Simulation summary

| compound | symmetry | system | theory | remark | E_f [eV] |
|---|---|---|---|---|---|
| selenium | P3121, trigonal | neutral O interstitial, 27-atom cell, from the pure elements | DFT (LDA) | doubtful: it includes the strain energy of another functional's geometry | -0.42 |